Crystal	Space group	Method	⟨γ⟩_Wulff [J m⁻²]	Largest {hkl} Wulff area fraction [%]	Particle flatness (Wulff model)	Elongation of the Wulff shape	ECS sphericity	Energy of formation of a 5 nm nanocrystal [eV atom⁻¹]	measured
Hg2 Ti1 V4 W8	#12	r²SCAN	0.82	80	7.32	1.01	0.51	0.131	-
TiO₂(B)	-	r²SCAN	0.78	36	1.12	1.38	0.86	-3.243	TiO2 (rutile, P42/mnm): mean surface energy = 2.2 J/m² (anhydrous surface)